Simulation summary

Calculations on InGaSb2 (Pmc21) with HISS yield a computed smallest direct gap of 0.642 eV and a harmonic mean of the directional hole effective masses of 0.094 m_0. Measurements on Ga0.5In0.5Sb (alloy, F-43m) find a band gap of 0.43 eV and a hole mass of 0.23 m_e (polycrystal, 2.8e+18 carriers per cm³, 300 K, p-type, infrared reflectivity). With DFT (r2SCAN), we obtain for the Pt_V defect in spinel Mg2VO4 (substituted fraction x = 1/4) a near-Fermi-level density of states (DOS, window half-width ≈ 0.4 eV) of 0.206 states/eV per atom, a degree of spin polarisation around E_F of 21.81 %, a total magnetization of the cell of 4.935 Bohr magnetons and a maximum site-projected spin moment of 1.479 Bohr magnetons. Calculations on the V_Ba^{0} defect (8-fold site) in Ba4Mg5La (P4/mmm, no. 123) (40 atoms per supercell) with DFT (r2SCAN) yield a mean outward NN displacement Δr around the defect of -0.775 angstrom and a maximum atomic displacement in the host lattice of 0.784 angstrom. Calculations on the Li_i^{0} defect in LiYS2 (I41/amd, no. 141) (32-atom supercell, elemental reference states) with DFT (r2SCAN) yield an energy of formation of 0.29 eV. Calculations on the Lu_La defect (6-fold site) in La3AgO6 (P2/m, no. 10) (substituted fraction x = 1/12) with WC (remark: doubtful: it includes the strain energy of another functional's geometry) yield a substitutional energy of 0.10 eV. With hybrid DFT (HSE06), we obtain for HfZrBi (I4mm) (remark: doubtful: it includes the strain energy of another functional's geometry) an E_f of -0.31 eV/atom. Calculations on the (100) facet of Cd2Zn3S2Se3 (Imm2, no. 44) (thickness t = 4.0 Å) with DFT-LDA yield a computed band gap of 2.09 eV. Calculations on the (100) facet of NpAu2Si2 (I4/mmm, no. 139) (thickness t = 4.2 Å) with DFT-LDA yield a near-Fermi-level density of states (DOS, window half-width ≈ 0.2 eV) of 2.368 states/eV per atom, a degree of spin polarisation around E_F of 86.17 % and a maximum site-projected spin moment of 3.657 Bohr magnetons. With DFT (r2SCAN), we obtain for Hf2Ta5MoC6 (P1, no. 1) a cell parameter a of 3.152 angstrom, a b-axis length of 5.413 angstrom and a lattice parameter c of 10.52 angstrom. Calculations on a neutral Al-on-In antisite in InGa2Al3P6 (P3m1) (48-atom cell, from the pure elements) with DFT-LDA (remark: doubtful: it includes the strain energy of another functional's geometry) yield an energy of formation of -0.95 eV. Calculations on the V_Ag^{0} defect (site 1 of 2) in Y4AuAg3 (P4/mmm, no. 123) (32-atom supercell, elemental reference states) with r2SCAN+SOC (remark: doubtful: it includes the strain energy of another functional's geometry) yield an energy of formation of 1.41 eV. Calculations on the (001) surface of HfAs (Cmcm) (10.9 Å film) with HISS yield a near-Fermi-level density of states (DOS, window half-width ≈ 0.2 eV) of 0.288 states/eV per atom. Calculations on Ti2Ru2NiAl (P3m1, no. 156) with SCAN+rVV10 yield a near-Fermi-level density of states (DOS, window half-width ≈ 0.4 eV) of 0.720 states/eV per atom. With DFT (r2SCAN), we obtain for the (010) surface of MnFe3Co (Imm2) (3.5 Å film) (remark: doubtful: the result may owe much to the strain of another method's geometry) a maximum site-projected spin moment of 3.793 Bohr magnetons. With DFT (r2SCAN), we obtain for the (100) facet of Pd5Sn (C2/m, no. 12) (thickness t = 4.1 Å) a near-Fermi-level density of states (DOS, window half-width ≈ 0.2 eV) of 1.119 states/eV per atom. With hybrid DFT (HSE06), we obtain for In3Ga3N5As (Cm) a computed band gap of 0.00 eV. With BEEF-vdW, we obtain for the Bi_Sb defect in Cu5Sb (C2/m, no. 12) (substituted fraction x = 1/6) (remark: doubtful: it includes the strain energy of another functional's geometry) a substitutional energy of 0.65 eV. With OFR2, we obtain for the Hf_Ir^{0} defect in Hf2IrAl3 (R-3m, no. 166) (24 atoms per supercell) a near-Fermi-level density of states (DOS, window half-width ≈ 0.4 eV) of 0.718 states/eV per atom. With r2SCAN+SOC, we obtain for the V_Sc^{0} defect (next to 2 Se) in Sc6Te2Se (C2/m, no. 12) (27-atom supercell, elemental reference states) (remark: doubtful: it includes the strain energy of another functional's geometry) an energy of formation of 0.67 eV. Calculations on MgAuF5 (P-1, no. 2) with hybrid DFT (HSE06) (remark: doubtful) yield a computed max. energy gap near E_F of 4.464 eV. Calculations on CuZn2GaTe4 (I-42m, no. 121) with hybrid DFT (HSE06) yield a computed max. energy gap near E_F of 1.677 eV and a computed gap between the highest occupied and lowest unoccupied levels of 1.677 eV. Calculations on YAgSe2 (P3m1, no. 156) with DFT (r2SCAN) yield a V/N of 26.4 Å³/atom. Calculations on the (100) surface of CoSn4 (P4/nbm) (6.2 Å film) with SevenNet-0 (machine-learned potential) yield a surface energy per unit area of 0.22 J/m2. With GAM, we obtain for Y6Rh2AlIn5Ge4 (Amm2, no. 38) a near-Fermi-level density of states (DOS, window half-width ≈ 0.4 eV) of 0.374 states/eV per atom.